Task: estimate the PBEsol result for hexagonal NiBaAs in P63/mmc, no. 194.
Answer: crystal density 6.52 g cm⁻³ and total DOS at the Fermi energy 0.89 per eV per atom

Task: estimate the r2SCAN+rVV10 result for K2TeCl6 in P21/c.
Answer: crystal density 2.72 g cm⁻³, E_compound − E_competing phases -60 meV/atom and cohesion energy 2.88 eV per atom
Experiment gives K2TeCl6 (phase not stated) a density of 2.645 g/cm³.

Q: What does r2SCAN+rVV10 give for BaInGeH in P3m1?
A: The crystal density is 5.76 g cm⁻³, the E_compound − E_competing phases is -34 meV/atom and the cohesion energy is 3.41 eV per atom.

Task: estimate the r2SCAN+rVV10 result for trigonal PtPdCs4C4 in P-3m1, no. 164.
Answer: crystal density 5.13 g cm⁻³, E_compound − E_competing phases 0 meV/atom and cohesion energy 4.56 eV per atom